First-principles data

ordered Ta0.5Nb0.5As (space group Imm2, orthorhombic), -1% biaxial strain in the (001) plane; PET-OMat-S (machine-learned potential); strain energy per atom 3.476 meV per atom; average in-plane stress (tensile positive) -3.161 GPa
HfWO5 (space group Pmn21), +2% biaxial strain in the (010) plane; PET-OMat-S (machine-learned potential) (remark: doubtful); strain energy per atom 12.31 meV per atom; average in-plane stress (tensile positive) 6.599 GPa
L12 trinickel silicide, +2% biaxial strain in the (001) plane, other dimensions held; PET-OMat-S (machine-learned potential); strain energy per atom 12.95 meV per atom; average in-plane stress (tensile positive) 9.110 GPa
alpha-gallium nitride, +2% biaxial strain in the (0001) plane; PBEsol; strain energy per atom 11.45 meV per atom; average in-plane stress (tensile positive) 7.946 GPa
W2MoSi6 (space group C222), +1.6% uniaxial strain along [100]; PBE; strain energy per atom 3.810 meV per atom; uniaxial stress σ (positive in tension) 5.584 GPa
ordered GeSe0.5Te0.5 (space group Pmn21, orthorhombic), +2.25% shear strain between [001] and [010]; rev-vdW-DF2 (remark: doubtful: the cells may differ in a second way, such as a distortion that only some of them made, so their differences needn't come from the stated change); strain energy per atom 0.339 meV per atom; shear stress component 0.083 GPa
BaCuGaP2 (space group I-4m2, tetragonal), +1.12% shear strain between [100] and [001]; PBE; strain energy per atom -0.022 meV per atom; shear stress component 0.052 GPa
w-indium nitride, +1.5% shear strain between [11-20] and [0001]; PBE+D3(BJ); strain energy per atom 0.464 meV per atom; shear stress component 0.633 GPa
ordered Hf0.25Zr0.25Ti0.5O2 (space group Pm, monoclinic), +1% uniaxial strain along [001]; MACE-MPA-0+D3(BJ) (machine-learned potential); strain energy per atom 0.251 meV per atom; uniaxial stress σ (positive in tension) 0.425 GPa
ordered Hg0.5Zn0.5Te (space group R3m, rhombohedral), -1% biaxial strain in the (11-20) plane; PBEsol; strain energy per atom 1.577 meV per atom; average in-plane stress (tensile positive) -0.784 GPa
Al2PAs (space group R3m), +1.5% uniaxial strain along [0001]; PBE; strain energy per atom 2.054 meV per atom; uniaxial stress σ (positive in tension) 1.985 GPa
ScGe2NbO8 (space group I-4, tetragonal), -1% uniaxial strain along [001]; PBEsol; strain energy per atom 0.896 meV per atom; uniaxial stress σ (positive in tension) -2.541 GPa
ordered GeTe0.75S0.25, freestanding sheet, +0.8% biaxial strain in its plane; PET-OMat-S (machine-learned potential); strain energy per atom 0.787 meV per atom; mean normal membrane stress (tension positive) 0.333 N/m
ordered Sn0.5Ge0.25Si0.25O2 (space group Cmm2, orthorhombic), -1.5% biaxial strain in the (010) plane; rigid-ion Morse (force field); strain energy per atom 8.393 meV per atom; average in-plane stress (tensile positive) -8.920 GPa
WRuO4 (space group Cmmm, orthorhombic), -2% biaxial strain in the (010) plane; PBE (remark: doubtful); strain energy per atom 18.80 meV per atom
WO3 (tungsten trioxide) (space group Pm-3m, cubic), +0.8% biaxial strain in the (111) plane; PBE; strain energy per atom 1.504 meV per atom; average in-plane stress (tensile positive) 2.331 GPa